Relaxed structures from a DFT study of these cases:
- Fe on Ga's site with added H near the interface of amorphous SiO2 on amorphous InGaZnO4
- Fe on Ga's site near the interface of amorphous SiO2 on amorphous InGaZnO4

They can include metastable forms and reference structures, such as a clean host or a free molecule. Learned potentials proposed many of the starting structures, and made any amorphous part.

A periodic cell (FeGa19HIn20O150Si35Zn20, charge +3, net moment 1 μB), relaxed in r2SCAN:
246
Lattice="11 0 0 0 11 0 0 0 26.3236" pbc="T T T"
O 6.907 4.547 0.003
Si 9.329 10.1 0.116
O 7.642 9.983 0.192
O 4.734 10.271 0.151
O 6.751 1.902 0.444
O 9.773 0.56 0.548
O 1.567 7.468 0.525
Zn 8.856 2.17 0.626
O 4.673 3.756 0.602
Zn 0.467 5.79 0.583
Ga 6.291 0.163 0.733
O 2.165 2.512 0.741
O 2.065 10.401 0.824
In 5.426 5.809 0.916
O 9.555 6.014 0.998
O 6.644 7.495 1.17
O 10.02 9.041 1.168
In 8.636 7.581 1.881
Ga 0.944 8.749 1.868
Zn 3.038 3.884 1.956
In 1.881 1.009 2.185
O 9.097 3.233 2.219
O 1.089 4.75 2.217
O 6.064 10.826 2.512
Zn 4.607 9.411 2.624
O 4.325 5.438 2.689
O 2.728 8.473 2.833
Ga 10.738 3.635 2.902
O 10.995 7.495 3.086
O 6.041 2.882 3.211
O 0.726 10.258 3.161
O 3.502 10.955 3.323
O 0.506 2.05 3.404
O 3.174 2.567 3.443
Zn 7.879 2.503 3.476
Zn 3.695 7.022 3.735
O 8.194 8.583 3.665
Ga 5.576 4.556 3.786
Zn 7.425 10.319 3.839
O 7.044 5.666 3.917
Zn 0.849 5.938 3.881
In 5.027 1.241 3.982
Ga 2.256 9.847 4.142
O 5.156 8.281 4.237
O 8.56 0.862 4.252
O 10.397 4.543 4.551
In 10.641 0.617 4.674
Zn 6.868 7.459 4.815
In 10 8.195 4.776
O 2.444 6.169 4.969
Ga 2.525 2.209 5.134
O 6.213 10.957 5.292
O 1.728 0.566 5.422
In 8.441 4.982 5.36
O 4.801 4.626 5.466
O 7.319 3.213 5.66
O 2.656 9.038 5.714
O 10.492 9.869 5.802
O 4.226 1.879 5.902
O 8.625 6.992 5.859
Zn 5.065 9.384 5.915
O 0.239 7.039 6.135
O 1.85 3.554 6.285
Ga 3.159 4.956 6.26
In 7.89 1.228 6.372
O 10.067 1.847 6.361
Zn 10.833 3.642 6.37
Ga 1.962 7.528 6.51
Ga 5.679 3.557 6.735
O 6.219 7.999 6.89
In 1.976 10.484 7.255
O 9.411 4.825 7.359
O 3.216 6.432 7.424
Ga 10.042 6.653 7.511
Ga 4.498 0.978 7.608
O 6.106 1.887 7.625
O 4.286 10.147 7.557
O 8.079 10.536 7.644
Zn 9.973 9.861 7.659
O 6.479 4.972 7.799
O 3.958 3.895 7.863
Zn 5.25 6.638 7.936
Ga 7.515 8.781 7.93
O 2.748 1.231 8.243
O 1.654 8.601 8.204
O 9.229 8.12 8.316
Zn 10.309 1.645 8.376
Ga 2.353 3.011 8.382
O 8.461 2.301 8.515
O 0.298 10.978 8.486
Ga 7.958 4.125 8.641
O 0.527 3.227 8.728
O 0.458 6.132 8.756
Ga 6.8 1.556 9.394
In 2.348 6.966 9.431
O 4.444 7.589 9.523
O 5.054 0.704 9.689
Zn 4.802 4.06 9.73
Ga 10.85 4.676 9.668
O 6.872 8.927 9.711
In 4.75 9.608 9.697
O 6.609 3.381 10.011
O 9.015 4.921 10.023
Zn 0.915 9.611 9.977
O 3.103 3.041 10.197
H 6.716 7.501 10.411
O 3.615 5.529 10.602
O 2.833 10.096 10.695
O 7.613 0.758 10.845
In 3.115 1.109 10.854
O 6.549 6.62 10.897
In 8.33 9.809 10.917
O 10.317 10.344 10.866
O 1.434 7.987 11.121
O 0.632 4.952 11.327
Fe 8.137 5.786 11.412
O 9.778 2.521 11.462
Ga 4.755 6.735 11.468
Zn 2.463 4.236 11.555
O 9.092 7.146 11.694
Ga 10.595 0.897 11.858
O 1.29 1.604 11.946
In 7.763 2.603 11.884
O 4.73 8.522 12.078
O 5.762 2.538 12.499
In 0.319 6.84 12.453
Zn 10.733 3.78 12.626
O 7.527 4.674 12.557
In 2.723 9.023 12.746
O 7.623 9.426 12.838
O 3.636 0.999 12.942
O 4.59 5.683 13.137
O 9.903 0.036 13.415
O 2.253 6.87 13.445
Si 5.086 1.434 13.541
O 2.471 4.146 13.482
O 10.271 5.449 13.637
Zn 8.57 7.907 13.619
Ga 5.771 9.149 13.557
O 5.977 0.084 13.659
O 10.468 8.388 13.651
O 1.371 10.244 13.77
Zn 7.928 0.148 13.933
In 1.942 1.898 13.974
O 8.233 2.096 14.035
In 5.83 4.119 14.037
Si 3.129 5.593 13.957
Si 10.842 9.89 14.149
O 10.908 2.622 14.15
O 6.659 7.704 14.401
O 4.086 9.211 14.529
O 4.917 2.397 14.814
Si 9.509 2.529 14.988
Si 9.814 5.432 15.2
O 8.694 6.633 15.365
O 9.143 4.009 15.537
O 6.456 5.221 15.544
O 3.479 5.591 15.526
Si 7.038 6.685 15.627
O 10.358 9.988 15.702
O 2.201 1.974 15.952
O 0.087 5.687 16.133
Si 4.077 9.654 16.113
O 9.763 1.52 16.213
O 5.397 10.573 16.276
O 7.905 10.775 16.395
O 2.76 10.475 16.541
Si 9.517 10.987 16.662
O 6.685 7.337 17.049
O 4.435 3.707 17.086
Si 3.613 5.079 17.075
O 4.27 8.409 17.1
Si 6.529 0.164 17.246
Si 2.5 0.963 17.168
O 6.324 1.761 17.4
O 2.106 4.912 17.649
Si 0.598 5.504 17.657
Si 5.303 7.458 17.905
O 3.8 1.393 18.041
Si 4.987 2.499 17.987
O 4.486 6.074 18.007
O 1.232 0.954 18.159
O 9.91 10.752 18.192
O 0.597 6.993 18.288
O 10.591 4.543 18.485
O 6.524 10.49 18.711
Si 10.91 0.719 19.049
O 10.066 2.075 19.286
O 5.793 8.049 19.333
O 5.38 3.065 19.452
O 2.629 8.085 19.611
Si 1.175 7.379 19.738
Si 10.347 3.584 19.771
Si 5.907 9.581 19.902
O 4.373 9.946 20.293
O 0.327 0.045 20.439
O 3.142 4.021 20.415
O 0.19 8.411 20.498
O 1.342 6.023 20.591
O 0.672 3.507 20.681
Si 4.718 3.851 20.689
O 9.13 4.133 20.715
O 5.294 5.357 20.882
Si 3.361 8.823 20.864
Si 1.794 4.566 21.095
Si 0.642 9.737 21.326
O 6.745 9.763 21.262
O 2.213 9.592 21.705
O 4.088 7.668 21.757
O 4.948 3.022 22.057
Si 5.046 6.408 22.087
Si 8.832 3.974 22.297
O 6.513 6.963 22.445
O 7.535 3.062 22.556
O 1.959 4.678 22.695
O 10.847 9.854 22.706
Si 6.761 10.374 22.782
O 6.08 0.839 22.856
O 8.936 8.055 22.886
Si 6.109 2.433 23.006
O 10.162 3.404 23.022
O 8.575 5.414 23.081
O 8.339 10.62 23.106
Si 7.885 6.898 23.247
O 4.403 5.57 23.352
Si 9.461 9.51 23.41
Si 2.956 5.04 23.897
O 6.086 9.395 23.86
O 5.786 2.861 24.545
Si 10.599 3.41 24.58
O 2.37 6.314 24.736
O 0.768 2.329 24.828
O 3.004 3.683 24.809
O 7.601 6.944 24.86
O 9.742 9.506 25
O 2.844 9.069 25.09
O 3.015 0.904 25.174
O 10.917 4.908 25.184
Si 2.275 2.359 25.439
O 9.175 3.147 25.364
In 8.723 5.265 25.605
In 6.191 8.451 25.634
Si 2.765 7.551 25.705
Si 3.146 10.448 25.922
Si 5.97 3.211 26.106
O 4.321 7.271 26.188

A periodic cell (FeGa19HIn20O150Si35Zn20, charge +3, net moment 1 μB), relaxed in r2SCAN:
246
Lattice="11 0 0 0 11 0 0 0 26.3236" pbc="T T T"
Si 9.365 10.068 0.107
O 4.751 10.265 0.158
O 7.674 9.976 0.251
O 9.877 0.523 0.442
O 6.799 1.893 0.42
Zn 8.932 2.1 0.405
Zn 0.511 5.813 0.514
O 1.631 7.467 0.497
O 4.728 3.701 0.607
Ga 6.307 0.156 0.722
O 2.189 2.485 0.73
O 2.074 10.369 0.784
In 5.469 5.781 0.903
O 9.605 6.012 0.983
O 6.691 7.46 1.142
O 10.077 9.03 1.158
In 8.679 7.586 1.84
Ga 0.978 8.755 1.829
Zn 3.06 3.873 1.931
O 9.193 3.226 1.985
In 1.846 0.972 2.135
O 1.158 4.758 2.138
O 6.052 10.899 2.512
Zn 4.598 9.47 2.618
Ga 10.794 3.624 2.744
O 4.333 5.444 2.662
O 2.748 8.514 2.821
O 0.031 7.503 3.042
Zn 7.956 2.411 3.106
O 0.728 10.277 3.142
O 3.477 0.017 3.307
O 0.549 2.071 3.373
O 3.269 2.655 3.491
O 6.183 2.909 3.452
O 8.208 8.631 3.599
Zn 3.726 7.06 3.706
Ga 5.537 4.583 3.809
O 7.001 5.71 3.819
Zn 0.891 5.946 3.796
Zn 7.421 10.35 3.818
In 5.016 1.277 4.001
Ga 2.251 9.884 4.136
O 8.555 0.931 4.189
O 5.17 8.334 4.224
O 10.425 4.527 4.387
In 10.638 0.674 4.67
In 10.016 8.246 4.698
Zn 6.877 7.521 4.788
O 2.452 6.208 4.92
Ga 2.552 2.245 5.142
In 8.505 5.032 5.078
O 6.209 0.006 5.285
O 1.728 0.619 5.435
O 4.782 4.689 5.496
O 8.622 7.005 5.733
O 2.693 9.09 5.699
O 10.519 9.901 5.741
Zn 5.046 9.418 5.943
O 4.248 1.95 5.966
O 0.24 7.069 6.049
O 7.41 3.457 6.093
Zn 10.832 3.631 6.226
Ga 3.105 5.022 6.249
In 7.81 1.263 6.295
O 1.809 3.592 6.255
O 9.99 1.883 6.359
Ga 1.947 7.587 6.467
Ga 5.521 3.585 6.813
O 6.22 8.048 6.902
O 9.509 4.887 7.115
In 1.974 10.514 7.277
O 3.174 6.488 7.414
Ga 10.033 6.726 7.416
O 8.1 10.603 7.541
Zn 9.96 9.882 7.586
O 4.267 10.186 7.597
Ga 4.483 1.012 7.711
O 6.079 1.962 7.706
O 3.812 3.938 7.871
Ga 8.024 4.095 7.959
O 6.301 4.951 7.999
Zn 5.249 6.72 7.976
Ga 7.475 8.892 7.963
O 1.561 8.61 8.119
O 9.186 8.156 8.231
O 2.694 1.282 8.255
Zn 10.222 1.639 8.397
Ga 2.208 3.039 8.377
O 0.25 10.998 8.462
O 8.393 2.373 8.626
O 0.395 3.257 8.741
O 0.335 6.173 8.746
In 2.255 7.052 9.407
Ga 6.802 1.626 9.479
Ga 10.672 4.725 9.633
O 4.418 7.604 9.557
O 5.019 0.807 9.684
Zn 4.537 4.215 9.699
O 8.736 4.912 9.667
O 6.874 9.158 9.697
In 4.789 9.646 9.777
Zn 0.819 9.68 9.985
O 2.922 3.089 10.216
O 6.318 3.485 10.316
O 2.757 10.113 10.509
O 3.38 5.599 10.625
In 3.049 1.126 10.797
Fe 7.322 4.846 10.751
O 7.499 0.757 10.936
O 6.403 6.215 10.884
H 8.789 7.093 10.854
In 8.367 9.787 11.036
O 10.33 10.485 10.958
O 1.376 8.052 11.095
O 0.361 5.004 11.326
Ga 4.661 6.752 11.427
Zn 2.183 4.267 11.549
O 9.173 7.653 11.54
O 9.741 2.422 11.613
Ga 10.704 0.911 12.086
O 4.732 8.531 12.057
O 1.424 1.615 12.2
O 7.947 4.449 12.221
In 7.786 2.264 12.321
In 0.189 6.974 12.424
O 3.962 0.383 12.518
Zn 10.38 3.916 12.672
In 2.749 9.201 12.665
O 5.779 2.499 12.873
O 7.559 9.53 12.965
O 4.442 5.678 13.107
Si 4.941 1.198 13.489
O 2.279 4.289 13.498
O 2.134 7.014 13.465
Zn 8.472 7.848 13.504
O 9.89 0.028 13.572
Ga 5.752 9.146 13.589
O 10.13 5.572 13.675
O 10.343 8.37 13.791
O 1.33 10.156 13.798
Si 2.986 5.732 13.905
O 5.971 0.098 14.055
In 1.868 2.178 14.216
O 10.803 2.711 14.192
O 6.606 7.553 14.229
Zn 7.935 0.029 14.296
Si 10.823 9.846 14.258
O 8.209 2.011 14.361
In 5.156 3.94 14.384
O 4.035 2.124 14.515
O 4.087 9.187 14.548
Si 9.523 2.553 15.184
O 6.538 5.031 15.245
Si 9.753 5.494 15.26
O 3.48 5.561 15.465
Si 6.941 6.549 15.482
O 8.595 6.624 15.484
O 9.175 4.047 15.69
O 10.427 9.991 15.84
O 0.075 5.773 16.13
Si 4.016 9.594 16.136
O 1.777 1.988 16.202
O 9.822 1.529 16.39
O 5.432 10.295 16.49
O 2.784 10.557 16.489
O 7.945 10.765 16.453
Si 9.57 10.979 16.784
O 4.452 3.687 16.852
O 6.418 7.196 16.85
Si 3.555 5.051 17.032
O 4.005 8.282 17.07
Si 2.38 0.951 17.249
O 6.221 1.706 17.248
Si 6.538 0.109 17.293
O 2.064 4.829 17.58
Si 0.579 5.501 17.639
Si 5.149 7.42 17.829
Si 4.942 2.499 17.891
O 3.718 1.475 18.03
O 4.399 5.993 18.029
O 0.656 6.963 18.317
O 9.87 10.7 18.324
O 1.295 0.673 18.408
O 10.572 4.535 18.452
O 6.618 10.602 18.818
Si 10.894 0.639 19.191
O 5.776 8.101 19.164
O 10.111 2.049 19.289
O 5.379 3.167 19.291
O 2.674 8.089 19.618
Si 10.368 3.569 19.739
Si 1.23 7.367 19.76
Si 5.937 9.574 19.878
O 4.411 9.959 20.275
O 3.18 3.987 20.416
O 0.245 8.396 20.521
O 0.165 0.029 20.646
O 0.71 3.513 20.62
Si 4.768 3.864 20.619
O 1.425 6.021 20.621
O 9.148 4.116 20.675
O 5.309 5.38 20.826
Si 3.398 8.845 20.861
Si 1.832 4.541 21.091
O 6.759 9.643 21.258
Si 0.662 9.699 21.406
O 4.131 7.686 21.747
O 2.257 9.63 21.693
O 5.083 2.992 21.94
Si 5.061 6.399 22.06
Si 8.89 3.946 22.262
O 6.524 6.93 22.445
O 7.635 2.984 22.542
O 1.974 4.611 22.695
Si 6.831 10.324 22.748
O 6.151 0.793 22.791
O 8.954 7.991 22.828
O 10.951 9.687 22.837
O 10.266 3.43 22.937
Si 6.188 2.388 22.95
O 8.586 5.369 23.04
O 8.424 10.562 23.02
Si 7.907 6.846 23.222
O 4.413 5.527 23.294
Si 9.488 9.417 23.408
Si 2.976 5.016 23.88
O 6.169 9.396 23.878
O 5.82 2.811 24.491
Si 10.65 3.438 24.509
O 2.412 6.31 24.698
O 0.798 2.338 24.803
O 3.046 3.675 24.818
O 7.643 6.906 24.836
O 9.651 9.374 25.007
O 10.964 4.915 25.148
O 2.904 9.055 25.055
O 3.038 0.891 25.157
O 9.184 3.164 25.207
Si 2.299 2.347 25.424
In 8.769 5.244 25.605
In 6.259 8.42 25.625
Si 2.821 7.538 25.673
Si 3.175 10.432 25.898
Si 6.002 3.187 26.053
O 4.375 7.242 26.152
O 6.923 4.532 26.261

A periodic cell (FeGa19HIn20O150Si35Zn20, charge +3, net moment 1 μB), relaxed in r2SCAN:
246
Lattice="11 0 0 0 11 0 0 0 26.3236" pbc="T T T"
Si 9.343 10.079 0.118
O 4.764 10.271 0.115
O 7.652 9.97 0.24
O 6.777 1.899 0.382
O 9.827 0.537 0.468
Zn 8.905 2.135 0.49
O 1.609 7.476 0.491
O 4.704 3.72 0.58
Zn 0.49 5.813 0.552
Ga 6.304 0.17 0.719
O 2.192 2.496 0.741
O 2.096 10.389 0.799
In 5.449 5.785 0.877
O 9.579 6.026 0.984
O 6.653 7.476 1.142
O 10.055 9.033 1.167
In 8.64 7.589 1.841
Ga 0.975 8.755 1.833
Zn 3.073 3.879 1.942
O 9.178 3.243 2.074
In 1.896 0.991 2.166
O 1.153 4.758 2.167
O 6.07 10.874 2.503
Zn 4.632 9.442 2.623
O 4.366 5.43 2.668
Ga 10.795 3.627 2.804
O 2.772 8.491 2.809
O 0.068 7.496 3.054
O 0.759 10.271 3.14
Zn 7.952 2.435 3.235
O 6.129 2.893 3.277
O 3.513 10.989 3.321
O 0.559 2.064 3.39
O 3.247 2.617 3.474
O 8.223 8.605 3.626
Zn 3.752 7.037 3.695
Ga 5.607 4.569 3.79
O 7.067 5.695 3.847
Zn 0.917 5.938 3.831
Zn 7.443 10.336 3.815
In 5.045 1.271 3.993
Ga 2.281 9.849 4.121
O 8.592 0.893 4.197
O 5.195 8.307 4.217
O 10.458 4.533 4.459
In 10.669 0.644 4.661
In 10.04 8.207 4.708
Zn 6.907 7.486 4.79
O 2.5 6.187 4.94
Ga 2.571 2.232 5.146
In 8.512 4.989 5.196
O 6.235 10.992 5.279
O 1.747 0.611 5.448
O 4.861 4.674 5.491
O 2.723 9.075 5.695
O 10.573 9.867 5.734
O 7.373 3.322 5.823
O 8.676 6.982 5.785
O 4.263 1.915 5.941
Zn 5.078 9.414 5.906
O 0.29 7.044 6.068
In 7.867 1.266 6.298
O 10.054 1.877 6.346
O 1.893 3.594 6.298
Zn 10.884 3.637 6.269
Ga 3.204 5.003 6.254
Ga 2.003 7.56 6.459
Ga 5.699 3.611 6.792
O 6.274 8.039 6.85
O 9.506 4.851 7.219
In 2.031 10.51 7.266
O 3.285 6.496 7.397
Ga 10.089 6.688 7.435
O 8.168 10.581 7.525
Ga 4.543 1.016 7.65
Zn 10.024 9.875 7.571
O 4.304 10.186 7.569
O 6.144 1.946 7.67
O 3.976 3.953 7.908
O 6.494 4.993 7.919
Zn 5.325 6.687 7.904
Ga 7.555 8.858 7.889
O 1.646 8.597 8.132
O 9.265 8.14 8.247
O 2.769 1.291 8.275
Zn 10.298 1.655 8.343
Ga 2.358 3.079 8.371
Ga 8.116 4.188 8.375
O 0.31 10.998 8.457
O 8.473 2.389 8.617
O 0.528 3.226 8.726
O 0.523 6.147 8.708
In 2.388 7.021 9.386
Ga 6.789 1.728 9.469
O 4.561 7.59 9.528
Ga 10.94 4.709 9.64
O 6.889 9.1 9.613
O 5.058 0.78 9.681
In 4.807 9.666 9.723
Zn 4.74 4.125 9.821
O 9.074 5.056 9.799
Zn 0.827 9.598 9.905
O 3.004 3.111 10.255
O 6.48 3.42 10.276
O 2.728 10.082 10.447
O 3.557 5.607 10.638
In 2.997 1.106 10.669
In 8.259 9.877 10.908
O 10.257 10.345 10.867
O 7.54 0.868 10.959
O 1.416 7.991 11.093
Fe 8.184 5.759 11.159
O 0.548 4.889 11.382
Ga 4.724 6.933 11.372
O 9.614 2.408 11.498
Zn 2.437 4.312 11.666
O 6.473 6.199 11.705
O 9.056 7.109 11.67
Ga 10.548 0.862 11.9
O 4.756 8.791 11.902
O 1.286 1.475 12.025
In 7.471 2.665 12.117
O 8.378 4.571 12.364
In 0.257 6.89 12.431
O 3.717 0.433 12.541
Zn 10.349 3.853 12.599
H 6.317 5.881 12.621
In 2.718 9.232 12.608
O 7.566 9.456 12.818
O 5.516 2.552 12.923
O 4.433 6.46 13.168
O 9.855 0.019 13.465
Si 4.81 1.162 13.474
Ga 5.702 9.161 13.511
O 2.845 4.474 13.561
O 1.988 7.176 13.636
Zn 8.461 7.888 13.566
O 10.349 8.387 13.647
O 10.47 5.44 13.74
O 5.936 0.065 13.828
O 1.293 10.245 13.848
Zn 7.884 0.117 13.978
O 10.803 2.603 14.027
Si 3.108 6.081 13.98
In 1.746 1.458 14.104
O 8.16 2.054 14.089
Si 10.75 9.848 14.196
O 6.572 7.759 14.399
O 4.008 9.24 14.484
In 4.724 3.801 14.561
O 3.897 1.842 14.657
O 6.307 5.053 14.727
Si 9.469 2.494 14.977
Si 9.757 5.415 15.192
O 8.495 6.465 15.166
Si 6.824 6.443 15.333
O 9.157 3.971 15.553
O 3.491 5.851 15.572
O 10.28 9.936 15.75
O 1.585 1.734 16.081
Si 4.009 9.59 16.088
O 9.733 1.49 16.203
O 10.873 5.847 16.239
O 5.334 10.467 16.347
O 7.841 10.807 16.385
O 2.715 10.406 16.582
Si 9.458 10.976 16.686
O 4.349 3.792 16.802
O 6.436 6.769 16.86
O 4.226 8.268 16.973
Si 3.463 5.194 17.07
Si 6.456 0.19 17.209
Si 2.285 0.858 17.218
O 6.138 1.796 17.186
O 1.968 4.879 17.543
Si 0.468 5.523 17.689
Si 4.838 2.548 17.83
Si 5.242 7.335 17.812
O 3.611 1.53 17.903
O 4.298 6.044 18.147
O 9.813 10.722 18.22
O 1.255 0.661 18.438
O 0.558 6.976 18.37
O 10.516 4.512 18.498
O 6.518 10.65 18.726
O 5.909 8.094 19.08
Si 10.818 0.615 19.154
O 5.269 3.205 19.229
O 10.046 2.03 19.272
O 2.611 8.054 19.613
Si 10.317 3.532 19.773
Si 1.171 7.341 19.805
Si 5.934 9.578 19.804
O 4.388 9.894 20.169
O 3.124 3.968 20.433
O 0.664 3.458 20.647
Si 4.716 3.869 20.604
O 1.361 5.975 20.627
O 0.203 8.356 20.593
O 0.051 10.973 20.603
O 9.11 4.089 20.712
O 5.263 5.382 20.806
Si 3.362 8.834 20.823
Si 1.774 4.503 21.116
O 6.741 9.688 21.189
Si 0.624 9.7 21.407
O 2.235 9.666 21.632
O 4.112 7.695 21.721
O 5.081 2.976 21.893
Si 5.033 6.401 22.047
Si 8.863 3.942 22.305
O 6.507 6.912 22.421
O 7.61 2.982 22.581
O 1.926 4.599 22.714
Si 6.817 10.323 22.707
O 6.125 0.786 22.779
O 8.937 7.998 22.838
Si 6.155 2.381 22.945
O 10.944 9.711 22.853
O 10.238 3.43 22.98
O 8.409 10.563 22.981
O 8.565 5.377 23.065
Si 7.878 6.859 23.228
O 4.373 5.527 23.27
Si 9.473 9.431 23.411
O 6.171 9.362 23.818
Si 2.94 5.026 23.882
O 5.758 2.812 24.471
Si 10.635 3.438 24.552
O 2.386 6.336 24.676
O 0.786 2.338 24.826
O 3.02 3.694 24.824
O 7.606 6.924 24.838
O 9.635 9.405 25.008
O 2.881 9.073 25.051
O 3.034 0.908 25.155
O 10.957 4.921 25.172
O 9.178 3.168 25.264
Si 2.29 2.358 25.438
In 8.753 5.259 25.604
In 6.225 8.45 25.615
Si 2.796 7.553 25.664
Si 3.173 10.447 25.895
Si 5.976 3.192 26.032
O 4.351 7.251 26.134
O 6.898 4.539 26.224

A periodic cell (FeGa19HIn20O150Si35Zn20, charge +4), relaxed in r2SCAN:
246
Lattice="11 0 0 0 11 0 0 0 26.3236" pbc="T T T"
Si 9.329 10.072 0.098
O 7.642 9.98 0.246
O 4.719 10.265 0.229
O 9.834 0.533 0.431
O 6.788 1.899 0.43
Zn 8.905 2.121 0.449
Zn 0.5 5.825 0.523
O 1.616 7.476 0.506
O 4.722 3.711 0.625
Ga 6.293 0.167 0.745
O 2.181 2.506 0.753
O 2.035 10.384 0.807
In 5.46 5.786 0.899
O 9.591 6.021 0.986
O 6.694 7.458 1.144
O 10.051 9.051 1.16
Ga 0.969 8.785 1.829
Zn 3.056 3.894 1.946
In 8.672 7.594 1.871
O 9.172 3.234 2.027
In 1.849 1.003 2.165
O 1.141 4.777 2.154
O 6.065 10.93 2.542
Zn 4.591 9.498 2.592
O 4.333 5.467 2.669
Ga 10.78 3.65 2.774
O 2.734 8.533 2.825
O 0.002 7.53 3.046
Zn 7.95 2.422 3.175
O 0.718 10.298 3.164
O 3.481 0.031 3.314
O 0.525 2.089 3.386
O 3.251 2.66 3.497
O 6.173 2.941 3.463
O 8.202 8.657 3.631
Zn 3.724 7.084 3.703
Ga 5.544 4.62 3.818
Zn 0.881 5.977 3.798
O 7.008 5.749 3.857
Zn 7.408 10.377 3.871
In 5.01 1.304 4.016
Ga 2.252 9.899 4.138
O 5.168 8.366 4.215
O 8.554 0.947 4.253
O 10.407 4.563 4.41
In 10.644 0.69 4.697
In 10.017 8.278 4.718
Zn 6.868 7.551 4.813
O 2.439 6.251 4.922
In 8.491 5.057 5.137
Ga 2.553 2.288 5.165
O 6.191 0.044 5.323
O 1.739 0.655 5.445
O 4.771 4.733 5.495
O 2.707 9.121 5.708
O 8.62 7.045 5.78
O 10.591 9.908 5.779
Zn 5.02 9.451 5.936
O 4.25 1.997 5.986
O 7.398 3.473 6.109
O 0.229 7.091 6.067
Zn 10.842 3.672 6.238
O 1.815 3.64 6.26
Ga 3.099 5.064 6.258
In 7.821 1.31 6.373
O 10.028 1.913 6.38
Ga 1.938 7.621 6.459
Ga 5.509 3.625 6.808
O 6.206 8.065 6.882
O 9.495 4.904 7.159
In 1.965 10.553 7.274
O 3.171 6.541 7.405
Ga 10.033 6.74 7.441
O 8.135 10.565 7.487
Zn 9.979 9.875 7.606
O 4.257 10.226 7.597
Ga 4.474 1.052 7.731
O 6.042 2.034 7.759
O 3.828 4.012 7.905
Ga 7.483 8.885 7.931
O 6.292 4.981 7.99
Zn 5.24 6.73 7.969
Ga 8.003 4.121 8.05
O 1.544 8.654 8.129
O 2.68 1.319 8.273
O 9.184 8.151 8.307
Zn 10.253 1.69 8.398
Ga 2.269 3.099 8.435
O 0.243 0.023 8.496
O 8.387 2.348 8.575
O 0.367 6.203 8.747
O 0.444 3.28 8.781
In 2.27 7.076 9.395
Ga 6.734 1.856 9.541
O 4.414 7.638 9.538
Ga 10.718 4.761 9.635
O 4.987 0.83 9.708
Zn 4.725 4.26 9.747
O 8.797 4.898 9.677
O 6.853 9.185 9.659
In 4.758 9.673 9.74
Zn 0.782 9.667 9.97
O 3.039 3.103 10.244
O 6.511 3.621 10.422
O 2.711 10.101 10.514
O 3.392 5.629 10.607
O 6.355 6.222 10.728
H 8.794 7.268 10.718
In 3.027 1.125 10.775
O 10.238 10.466 10.912
O 7.371 0.9 10.975
Fe 7.636 5.207 10.976
In 8.215 10.039 10.952
O 1.293 8.034 11.084
O 0.429 4.947 11.335
Ga 4.657 6.76 11.429
Zn 2.284 4.272 11.55
O 8.796 6.74 11.534
O 9.659 2.434 11.605
O 4.698 8.539 12.036
Ga 10.626 0.916 12.054
O 1.361 1.578 12.155
In 7.656 2.447 12.296
O 7.985 4.555 12.415
In 0.267 6.846 12.457
O 3.863 0.382 12.552
Zn 10.441 3.85 12.657
In 2.727 9.223 12.653
O 7.529 9.438 12.821
O 5.675 2.504 12.951
O 4.474 5.704 13.096
Zn 8.375 7.721 13.325
Si 4.891 1.15 13.514
O 2.368 4.238 13.504
O 2.147 6.981 13.474
O 10.226 8.324 13.54
O 9.812 10.983 13.498
Ga 5.722 9.102 13.559
O 10.251 5.471 13.71
O 1.238 10.082 13.761
Si 3.034 5.714 13.896
O 5.967 0.031 13.963
O 10.8 2.62 14.149
Si 10.716 9.759 14.147
Zn 7.904 0.017 14.203
In 1.86 2.099 14.184
O 6.584 7.535 14.215
O 8.185 1.994 14.3
In 5.076 3.863 14.53
O 4.053 9.173 14.531
O 4.003 1.998 14.617
Si 9.508 2.485 15.138
O 6.525 4.997 15.211
Si 9.763 5.429 15.264
O 8.591 6.557 15.395
O 3.504 5.54 15.466
Si 6.938 6.512 15.453
O 9.195 3.974 15.679
O 10.283 9.841 15.723
Si 3.992 9.577 16.121
O 1.758 1.958 16.185
O 0.043 5.753 16.169
O 9.832 1.419 16.3
O 5.384 10.333 16.444
O 7.893 10.739 16.41
O 2.74 10.515 16.483
Si 9.526 10.883 16.709
O 6.438 7.159 16.832
O 4.436 3.673 16.853
Si 3.544 5.051 17.047
O 4.032 8.268 17.056
Si 2.362 0.916 17.24
O 6.207 1.705 17.241
Si 6.507 0.102 17.268
O 2.056 4.827 17.585
Si 0.556 5.473 17.671
Si 5.174 7.401 17.817
Si 4.925 2.478 17.898
O 3.699 1.451 18.009
O 4.409 5.982 18.028
O 9.873 10.63 18.244
O 0.613 6.932 18.348
O 1.27 0.662 18.39
O 10.571 4.479 18.47
O 6.585 10.584 18.789
Si 10.853 0.588 19.145
O 5.793 8.081 19.153
O 10.07 1.997 19.259
O 5.346 3.151 19.296
O 2.638 8.043 19.63
Si 10.346 3.505 19.749
Si 1.198 7.318 19.792
Si 5.914 9.561 19.863
O 4.379 9.929 20.232
O 3.146 3.933 20.428
O 0.681 3.441 20.644
Si 4.736 3.848 20.627
O 1.391 5.957 20.627
O 0.218 8.336 20.571
O 0.115 10.966 20.595
O 9.127 4.058 20.683
O 5.255 5.373 20.816
Si 3.368 8.829 20.851
Si 1.798 4.482 21.11
O 6.721 9.651 21.25
Si 0.632 9.672 21.402
O 2.231 9.628 21.674
O 4.115 7.69 21.751
O 5.074 2.992 21.95
Si 5.035 6.395 22.054
Si 8.872 3.924 22.274
O 6.509 6.912 22.422
O 7.621 2.967 22.579
O 1.954 4.58 22.714
Si 6.795 10.319 22.746
O 6.115 0.786 22.805
O 8.935 7.987 22.82
O 10.924 9.704 22.836
Si 6.165 2.38 22.967
O 10.247 3.417 22.961
O 8.576 5.36 23.034
O 8.388 10.554 23.018
Si 7.889 6.837 23.204
O 4.391 5.529 23.295
Si 9.461 9.415 23.4
Si 2.96 5.016 23.887
O 6.136 9.384 23.875
O 5.792 2.805 24.506
Si 10.648 3.437 24.526
O 2.395 6.316 24.702
O 0.798 2.346 24.825
O 3.04 3.688 24.842
O 7.621 6.903 24.82
O 9.62 9.374 25.003
O 2.891 9.068 25.08
O 3.036 0.9 25.193
O 10.949 4.928 25.152
O 9.193 3.175 25.252
Si 2.298 2.358 25.448
In 8.752 5.262 25.6
In 6.252 8.416 25.625
Si 2.808 7.543 25.679
Si 3.152 10.439 25.931
Si 5.989 3.19 26.062
O 4.364 7.247 26.155
O 6.915 4.534 26.261
